monoclinic HfO2 in P21/c, Rh dopant on a Hf site, total magnetic moment 1 μB for q = 0 and 0 μB for q = -1 / r²SCAN (remark: this method missed its lab check) / transition level above valence band (0/-1): 1.33 eV / transition level below conduction band (0/-1): 3.26 eV
3C-SiC, Ag dopant on a C site, charge state +3, free-carrier scattering neglected, defect concentration 1 × 10²⁰ cm⁻³, T = 300 K, RTA / PBEsol (partly with r²SCAN force constants) + T-matrix and Boltzmann transport (remark: the same calculation in r2SCAN missed its lab check on dopants that give free carriers; the defect's scattering is probably a little low; from a small supercell, whose images affect the defect strongly) / phonon frequency (below which 50% of the heat is carried): 4.8 THz / phonon mean free path (below which 50% of the heat is carried): 260 nm
the reaction Ta(N(CH3)2)2N* → Ta(N(CH3)2)2* + N* on N-terminated ε-TaN(10-11) / RPBE//rev-vdW-DF2 (remark: this method puts whole depositions too far uphill) / reaction energy (each species adsorbed separately): 1.18 eV
non-crystalline InGaZnO4, O atom (neighbours Ga at 1.89 Å (which has 4 O), Zn at 1.96 Å (4 O), Zn at 1.99 Å (4 O), Zn at 2.00 Å (4 O)), melt-quench model no. 6, without defects, 1 eV smearing, energy calibration from the experimental ZnO peak position / LAK with a full core hole on r²SCAN geometries (remark: such values missed their lab check; a learned potential made the glass) / onset of the O K-edge absorption (where the cross-section reaches 0.25 Mb): 533.02 eV / centroid of the O K-edge absorption (over 528 to 548 eV): 538.69 eV / peak energy of the O K-edge absorption (1st of 2 peaks): 535.5 eV / peak energy of the O K-edge absorption (2nd of 2 peaks): 543.9 eV
heavily B-doped diamond (Fd-3m, doping concentration 2.8 × 10²¹ cm⁻³, 1.56% of C lattice sites), periodic neutral impurities, r2SCAN lattice of the undoped host, spin-orbit coupling neglected / TASK on r²SCAN geometries (remark: not checked against measurements) / number of free holes per dopant: 1
gas-phase reaction BiH2(NiPr2) → BiH3 + iPrN=CMe2 / transition-state theory on r²SCAN-D4//PBE0-D3(BJ) (remark: not checked against measurements) / log10 of the high-pressure rate constant in s⁻¹ (200 °C): -10.3 / log10 of the high-pressure rate constant in s⁻¹ (300 °C): -6.1 / log10 of the high-pressure rate constant in s⁻¹ (400 °C): -3.2
e + PO2H → H + PO2+ + 2e (dissociative ionization, gas phase) / r²SCAN-D4//ωB97X-D3(BJ) (remark: not checked against measurements) / thermochemical threshold energy at 0 K: 14.13 eV
non-crystalline In–Ga–Zn oxide with [In]:[Ga]:[Zn] = 2:1:3, O atom (bonded to 2 In and 1 Zn; to 3 In and 1 Zn without the defect; 3.72 Å from the defect) at interstitial H (charge -1; as a hydroxyl; nearest metals Zn at 2.4 Å, Zn at 2.6 Å, In at 2.7 Å, In at 2.7 Å and Zn at 2.8 Å) / HSE06 on r²SCAN geometries (remark: such values missed their lab check; a learned potential made the glass; it may ionize in a larger cell; metals trap two of the electrons, and in HSE06 such forms are almost never as stable as charge +1; includes a lasting rearrangement of the glass) / quadrupole coupling C_Q of ¹⁷O: 4.21 MHz
AlH(SH)⁻ formation by electron attachment to gas-phase AlH2(SH) with loss of a neutral hydrogen atom / PBE0-D3(BJ)//ωB97X-D3(BJ) (remark: not checked against measurements) / thermochemical threshold energy at 0 K: 1.91 eV
H/Si(110) (H-capped everywhere but the reacting site), band of the twist of SiH2 bonded to C and Si (mixed with the rock of CH3 bonded to Si; bend of SiH bonded to three Si; one mode per cell) at the reacting site after the step SiH3CH3(g) → SiH2CH3* + H* (at two bonded surface atoms (bare Si and bare Si)), in-plane cell area of 1.3 nm² / PBEsol (remark: not checked against measurements; the product may have lower forms; rough, from few k-points) / infrared intensity (per cell, summed over both in-plane directions): 19 km/mol
aqueous [Hf(C2O4)(H2O)6]²⁺, square antiprismatic, singlet, ligand bound by 2 carboxyl O; ligand, in any protonation state: oxalate / B3LYP-D4/C-PCM with no outer waters / highest harmonic wavenumber: 3812 cm-1
cubic W in Im-3m, large monolayer-high island on the (110) surface, 0 K equilibrium island shape based on [1-10]-, [1-11]- and [001]-oriented steps, unreconstructed / PBEsol (remark: the same calculation in r2SCAN+rVV10 missed its lab check) / ratio of the island's greatest width to its least: 1.44 / share of the island's perimeter (taken by the step along [1-10]): 6 % / share of the island's perimeter (taken by the step along [1-11]): 82 % / share of the island's perimeter (taken by the step along [001]): 11 %
Ta monomer on Cu(111), unreacted with the surface / RPBE (remark: the same calculation in r2SCAN+rVV10 missed its lab check) / binding energy against the free atom (positive if bound): 3.33 eV
the aqueous cleavage of the Ge-Si bond of Ge(SiH3)(OH)2-SiH3 (a cluster model of SiGe) by HF2⁻, 1 further explicit water, etchant at 1 mol/L, associative path / ωB97M-V/C-PCM//B3LYP-D4 (remark: this method missed its lab check; rough, as its top isn't a saddle; with so few waters the separated reactants lie too high, so the etchant seems too reactive; ωB97M-V's barriers for Ge and SiGe are far above those from measured etch rates) / Gibbs energy barrier at 25 °C (largest rise from the reactants or any minimum reached first): 124.7 kJ/mol / log10 of the Eyring rate per bond in s⁻¹ (25 °C, 1 mol/L of etchant): -9.0
ZnO:Sb (P63mc, [Sb] = 1.2×10²¹ cm⁻³, 2.78% of Zn sites), periodic impurity array (q = 0), undoped r2SCAN latt. params., site sym. 3m, w/o SOC / r²SCAN (remark: not checked against measurements; another form is close in energy, and other methods may prefer it) / Fermi level above the conduction band edge: 0.799 eV
clean ruthenium (0001) surface, reaction [C4H4S]* + Ru(tmm)(CO)3 → [C4H4S]Ru(tmm)(CO)2* + CO (Ru(tmm)(CO)3 = tricarbonyl(trimethylenemethane)ruthenium) at a full inhibitor layer of thiophene (bound by thiophene → C4H4S*; 2.5 per nm²), A = 1.57 nm² per cell / rev-vdW-DF2//r²SCAN+rVV10 (remark: not checked against measurements; an unconfirmed saddle) / transition-state energy (relative to the separated reactants): 0.06 eV / activation barrier (from the adsorbed state): 0.76 eV